DFT results

formula, case, method, remark, result
the reaction CH3CC* → CH2CC* + H* on Mo(111), -, harmonic transition-state theory on r²SCAN+rVV10//rev-vdW-DF2, the same calculation in rev-vdW-DF2 missed its lab check on barriers, "log10 of the forward rate coefficient in s⁻¹ at 200 °C 9.2; log10 of the forward rate coefficient in s⁻¹ at 300 °C 9.8; log10 of the forward rate coefficient in s⁻¹ at 400 °C 10.2; lg(k_rev/s⁻¹) at 300 °C, site-normalised, unit coverages 5.2"
*RhCl(PF3)2 + *B → *Rh(PF3)2 + *BCl on Rh(211), -, harmonic transition-state theory on r²SCAN+rVV10//rev-vdW-DF2, "the same calculation in rev-vdW-DF2 missed its lab check on barriers; a bond is so stretched that an adsorbate may be little more than its pieces; the barrier may be far too high, as the path may not begin at the reactant's lowest pose; the path may not begin at the reactant's pose; the slab's lower magnetic state isn't used", "log10 of the forward rate constant in s⁻¹ at 200 °C, per site at unit coverages -5.2; log10 of the forward rate constant in s⁻¹ at 300 °C, per site at unit coverages -2.2; log10 of the forward rate constant in s⁻¹ at 400 °C, per site at unit coverages -0.1"
reaction Ti(CH3CH(CH3)O)2(NH2)* + H* → Ti(CH3CH(CH3)O)(NH2)* + CH3CH(CH3)OH* on N/Ti-terminated TiN(100), -, harmonic transition-state theory on r²SCAN+rVV10//rev-vdW-DF2, "the same calculation in rev-vdW-DF2 missed its lab check on barriers; the saddle is only one stage's, and another may be higher; DFT didn't follow the whole path", "log10 of the forward rate constant in s⁻¹ at 200 °C, per site at unit coverages -6.5; log10 of the forward rate constant in s⁻¹ at 300 °C, per site at unit coverages -3.0; log10 of the forward rate constant in s⁻¹ at 400 °C, per site at unit coverages -0.6; lg(k_rev/s⁻¹) at 300 °C, site-normalised, unit coverages 9.7"
CH3CH2CH2* → CH3CH2CH* + H* on Ru(10-11), -, harmonic transition-state theory on optB88-vdW//rev-vdW-DF2, the same calculation in rev-vdW-DF2 missed its lab check on barriers, "log10 of the forward rate coefficient in s⁻¹ at 200 °C 9.5; log10 of the forward rate coefficient in s⁻¹ at 300 °C 10.2; log10 of the forward rate coefficient in s⁻¹ at 400 °C 10.7; lg(k_rev/s⁻¹) at 300 °C, site-normalised, unit coverages 5.1"
fragmentation of adsorbed MoO(OH) into MoO and OH adspecies on Si-terminated Mo3Si(110), -, harmonic transition-state theory on rev-vdW-DF2, this method missed its lab check on barriers, "log10 of the forward rate coefficient in s⁻¹ at 200 °C 4.6; log10 of the forward rate coefficient in s⁻¹ at 300 °C 6.1; log10 of the forward rate coefficient in s⁻¹ at 400 °C 7.2; lg(k_rev/s⁻¹) at 300 °C, site-normalised, unit coverages 9.2"
CNH* → NH* + C* on the Si/Ti-terminated C54-TiSi2(131) surface (a < b < c), -, harmonic transition-state theory on r²SCAN+rVV10//rev-vdW-DF2, the same calculation in rev-vdW-DF2 missed its lab check on barriers, log10 of the forward rate coefficient in s⁻¹ at 200 °C 0.2; log10 of the forward rate coefficient in s⁻¹ at 300 °C 2.5; log10 of the forward rate coefficient in s⁻¹ at 400 °C 4.2
"Mo(PF3)6(a) → Mo(PF3)5(a) + PF3(a) at the Si-terminated MoSi2(112) surface, tetragonal polymorph", -, harmonic transition-state theory on rev-vdW-DF2, this method missed its lab check on barriers, "log10 of the forward rate coefficient in s⁻¹ at 200 °C -1.1; log10 of the forward rate coefficient in s⁻¹ at 300 °C 1.4; log10 of the forward rate coefficient in s⁻¹ at 400 °C 3.1; lg(k_rev/s⁻¹) at 300 °C, site-normalised, unit coverages -0.2; log₁₀ of the surface reaction probability per collision from the gas phase at 300 °C -12.9"
reaction MeCpH* → (MeCp)* + H* on Al/Sc-terminated Al3Sc(111), MeCpH: 1-methylcyclopentadiene, harmonic transition-state theory on optB88-vdW//rev-vdW-DF2, the same calculation in rev-vdW-DF2 missed its lab check on barriers, "log10 of the forward rate coefficient in s⁻¹ at 200 °C 10.6; log10 of the forward rate coefficient in s⁻¹ at 300 °C 11.0; log10 of the forward rate coefficient in s⁻¹ at 400 °C 11.3; lg(k_rev/s⁻¹) at 300 °C, site-normalised, unit coverages 2.6; log₁₀ of the surface reaction probability per collision from the gas phase at 300 °C 0.0"
SiH2F2* → SiHF2* + H* on Ir(211), -, harmonic transition-state theory on RPBE//rev-vdW-DF2, "it probably has a faster way to split; the saddle is mainly another motion than the bond's breaking; the reactant is unbound in this method, so this means little", log10 of the forward rate coefficient in s⁻¹ at 200 °C 12.6; log10 of the forward rate coefficient in s⁻¹ at 300 °C 12.5; log10 of the forward rate coefficient in s⁻¹ at 400 °C 12.5
the reaction Al(CH3CH(CH2)CH3)3Cl* → Al(CH3CH(CH2)CH3)3* + Cl* on Al/Ir-terminated IrAl(110), -, harmonic transition-state theory on r²SCAN+rVV10//rev-vdW-DF2, "the same calculation in rev-vdW-DF2 missed its lab check on barriers; a bond is so stretched that an adsorbate may be little more than its pieces; the barrier may be far too high, as the path may not begin at the reactant's lowest pose; only an estimate, as no saddle converged", log10 of the forward rate coefficient in s⁻¹ at 200 °C 6.0; log10 of the forward rate coefficient in s⁻¹ at 300 °C 7.0; log10 of the forward rate coefficient in s⁻¹ at 400 °C 7.7
splitting of surface-bound Ta(CH3O)(NH3) into surface-bound Ta(CH3O) and NH3 on the nitrogen-terminated (10-11) face of the epsilon phase of TaN, -, harmonic transition-state theory on r²SCAN+rVV10//rev-vdW-DF2, the same calculation in rev-vdW-DF2 missed its lab check on barriers, "log10 of the forward rate coefficient in s⁻¹ at 200 °C 5.8; log10 of the forward rate coefficient in s⁻¹ at 300 °C 7.1; log10 of the forward rate coefficient in s⁻¹ at 400 °C 8.0; lg(k_rev/s⁻¹) at 300 °C, site-normalised, unit coverages 2.7"
"H atom transfer from adsorbed CH3CHCH2 to the Si-terminated CoSi2(111) surface, leaving CH3CHCH*", -, harmonic transition-state theory on RPBE//rev-vdW-DF2, "the saddle has no imaginary mode on a rigid slab; the reactant is unbound in this method, so this means little", log10 of the forward rate coefficient in s⁻¹ at 200 °C 5.9; log10 of the forward rate coefficient in s⁻¹ at 300 °C 7.0; log10 of the forward rate coefficient in s⁻¹ at 400 °C 7.8
the reaction Al(CH3)2Cl* + TiCl4* → Al(CH3)2Cl2* + TiCl3* on Al-terminated γ-TiAl(110), -, harmonic transition-state theory on RPBE//rev-vdW-DF2, "may include the slab's own magnetism; only an estimate, as no saddle converged", "log10 of the forward rate constant in s⁻¹ at 200 °C, per site at unit coverages 6.4; log10 of the forward rate constant in s⁻¹ at 300 °C, per site at unit coverages 7.6; log10 of the forward rate constant in s⁻¹ at 400 °C, per site at unit coverages 8.5; lg(k_rev/s⁻¹) at 300 °C, site-normalised, unit coverages 6.9"
the reaction CH3CH* → CH3C* + H* on Ni/Si-terminated NiSi(111), -, harmonic transition-state theory on rev-vdW-DF2, this method missed its lab check on barriers, "log10 of the forward rate coefficient in s⁻¹ at 200 °C 2.7; log10 of the forward rate coefficient in s⁻¹ at 300 °C 4.6; log10 of the forward rate coefficient in s⁻¹ at 400 °C 5.9; lg(k_rev/s⁻¹) at 300 °C, site-normalised, unit coverages 3.8"
the reaction SiClI* → SiI* + Cl* on Si-terminated NiSi2(111), -, harmonic transition-state theory on r²SCAN+rVV10//rev-vdW-DF2, the same calculation in rev-vdW-DF2 missed its lab check on barriers, "log10 of the forward rate coefficient in s⁻¹ at 200 °C 10.2; log10 of the forward rate coefficient in s⁻¹ at 300 °C 10.6; log10 of the forward rate coefficient in s⁻¹ at 400 °C 10.9; lg(k_rev/s⁻¹) at 300 °C, site-normalised, unit coverages 6.6"
reaction Mo((CH3)3CN)(NH2)* → Mo((CH3)3CN)(NH)* + H* on Mo/N-terminated β-Mo2N(001), -, harmonic transition-state theory on r²SCAN+rVV10//rev-vdW-DF2, the same calculation in rev-vdW-DF2 missed its lab check on barriers; the program warned about an electronic state, "log10 of the forward rate coefficient in s⁻¹ at 200 °C 1.9; log10 of the forward rate coefficient in s⁻¹ at 300 °C 3.9; log10 of the forward rate coefficient in s⁻¹ at 400 °C 5.3; lg(k_rev/s⁻¹) at 300 °C, site-normalised, unit coverages 2.2"
CH2* → CH* + H* on Cu(111), -, harmonic transition-state theory on RPBE//rev-vdW-DF2, -, "log10 of the forward rate coefficient in s⁻¹ at 200 °C 2.8; log10 of the forward rate coefficient in s⁻¹ at 300 °C 4.5; log10 of the forward rate coefficient in s⁻¹ at 400 °C 5.7; lg(k_rev/s⁻¹) at 300 °C, site-normalised, unit coverages 8.3"
CF3* → CF2* + F* on W(110), -, harmonic transition-state theory on rev-vdW-DF2, this method missed its lab check on barriers; further bonds break past the saddle, "log10 of the forward rate coefficient in s⁻¹ at 200 °C 12.4; log10 of the forward rate coefficient in s⁻¹ at 300 °C 12.5; log10 of the forward rate coefficient in s⁻¹ at 400 °C 12.5; lg(k_rev/s⁻¹) at 300 °C, site-normalised, unit coverages 2.7"
CH3N(CH2)CH2CH(CH3)O* → CH3N(CH)CH2CH(CH3)O* + H* on Ni(111), -, harmonic transition-state theory on RPBE//rev-vdW-DF2, -, "log10 of the forward rate coefficient in s⁻¹ at 200 °C 6.9; log10 of the forward rate coefficient in s⁻¹ at 300 °C 8.0; log10 of the forward rate coefficient in s⁻¹ at 400 °C 8.8; lg(k_rev/s⁻¹) at 300 °C, site-normalised, unit coverages 4.6"
surface dissociation step CH3C(CH)O* + * → CH3CCH* + O* on Al/Co-terminated CoAl(110), -, harmonic transition-state theory on rev-vdW-DF2, this method missed its lab check on barriers, "log10 of the forward rate coefficient in s⁻¹ at 200 °C 10.1; log10 of the forward rate coefficient in s⁻¹ at 300 °C 10.6; log10 of the forward rate coefficient in s⁻¹ at 400 °C 10.9; lg(k_rev/s⁻¹) at 300 °C, site-normalised, unit coverages 1.1"
scission of CHNH2* into CHNH* and H* on Si-terminated MnP-type RhSi(011) (cell axes ordered b < a < c), -, harmonic transition-state theory on RPBE//rev-vdW-DF2, "the barrier may be too low, as DFT didn't follow the whole path", "log10 of the forward rate coefficient in s⁻¹ at 200 °C 6.4; log10 of the forward rate coefficient in s⁻¹ at 300 °C 7.4; log10 of the forward rate coefficient in s⁻¹ at 400 °C 8.2; lg(k_rev/s⁻¹) at 300 °C, site-normalised, unit coverages 7.2"
elementary step C2H5* → CH3* + CH2* on Si-terminated IrSi(011) (b < a < c setting), -, harmonic transition-state theory on optB88-vdW//rev-vdW-DF2, the same calculation in rev-vdW-DF2 missed its lab check on barriers, "log10 of the forward rate coefficient in s⁻¹ at 200 °C -8.6; log10 of the forward rate coefficient in s⁻¹ at 300 °C -4.9; log10 of the forward rate coefficient in s⁻¹ at 400 °C -2.3; lg(k_rev/s⁻¹) at 300 °C, site-normalised, unit coverages -3.4"